Computed values

With DFT-HSE06, we obtain for an Er substitutional on Ti in rutile titanium(IV) oxide [P4_2/mnm] (each chemical potential set to the energy per atom of the pure element) (remark: a hybrid suits this metal reservoir poorly; the guest's 4f shell is frozen; not checked against measurements) a defect formation energy E^f for a mid-gap Fermi level of 0.94 eV, a preferred defect charge q with the electron chemical potential at mid-gap of -1 e, an E_form at the VBM (q = +1) of 1.36 eV and an E_form at the VBM (q = -1) of 2.64 eV.
With r²SCAN+rVV10, we obtain for monoclinic P21/c ZrO2 doped with 9.38% Ti on the cation sites (σ = 0, single SQS configuration, Zr29Ti3O64) (remark: not checked against measurements) an E − E_Pca2_1 of -36.1 meV per formula unit.
With RPBE-D3//r²SCAN+rVV10, we obtain for clean amorphous InGaZnO4 with adsorbed ClF3 (molecular adsorption, coverage 0.86 nm⁻²) (remark: not checked against measurements; partly dissociated, with a bond stretched by over 18%; one small patch, and a learned potential made the glass; at best metastable, as a reacted form is lower in r2SCAN+rVV10) a ΔE_ads (negative means binding) of -0.93 eV.
With PBE0-D3(BJ)//ωB97X-D3(BJ), we obtain for the gas-phase abstraction Ru(cymene)(tmm) + H → Ru(cyclo[C(C(CH3)2)CHCHC(CH3)CHCH])(tmm) + H2 (cymene: p-cymene, tmm: trimethylenemethane) (remark: the same calculation in ωB97M-V missed its lab check on activation energies) an enthalpic barrier at 298 K from infinitely separated reactants along the doublet reaction path of 0.1 kJ mol⁻¹.
With r²SCAN+rVV10, we obtain for TiO2 (structure type α-PbO2) with Ce-for-Ti substitution at a level of 1 Ce per 8 f.u. (cell relaxed at zero pressure) (remark: this method missed its lab check; the α-PbO2-type cell is partly reconstructed; these methods wrongly put other TiO2 phases below rutile; the α-PbO2-type cell's phonons weren't tested) an E_rel (rutile reference) of -76.5 meV per formula unit.
With DFT-r2SCAN, we obtain for an In atom (bonded to 6 O; 4.00 Å from the defect) at an O vacancy (charge +2; the missing O was bonded to 1 In and 3 Zn; nearest metals Zn at 1.9 Å, Zn at 2.1 Å, In at 2.2 Å, Zn at 2.5 Å and Zn at 3.6 Å) in amorphous multicomponent oxide with In, Ga and Zn cations in a mole ratio of 1:1:4 (remark: not checked against measurements; a learned potential made the glass; without the cell's charged background, about 0.2 eV higher per unit of positive charge; with the core hole its sign may differ) an initial-state contribution to the In 1s binding energy shift from the average over In atoms in the defect-free film of 0.47 eV and an In 1s binding energy shift in the initial-state approximation, relative to the same atom without the defect of 0.15 eV.
With ωB97X-D3(BJ), we obtain for the gas-phase reaction Al(CH3CH(CH3)O)(CH3)2 + SiF(OH)(OSiH3)2 → Al(OSiF(OSiH3)2)(CH3)2 + CH3CH(CH3)OH (second reactant: a molecular model of a silanol beside a fluoride; surface modeled: silica) a r_H–O (new bond in product 2) of 0.96 angstrom and a BO_Mayer(H–O) of the new bond in product 2 of 0.98.
Calculations on the reaction Mo(MeCp)(CO)2(NO) → O* + C8H7MoNO2* (Mo(MeCp)(CO)2(NO) = dicarbonyl(methylcyclopentadienyl)(nitrosyl)molybdenum) at a full inhibitor layer of butanethiol (bound by BuSH → C4H9S* + ½ H2; 5.6 per nm²) on TiN (100), bare (1.78 nm² surface unit cell) with r²SCAN+rVV10 (remark: not checked against measurements; a structure isn't fully relaxed; the inhibitors move aside, over an unknown barrier; the reference layer relaxed to a lower form; the top may be a constrained point on the way into the layer) yield a transition-state energy relative to the separated reactants of 5.53 eV and a ΔETS = ETS(with inhibitor) − ETS(without inhibitor), best site on each surface of 8.04 eV.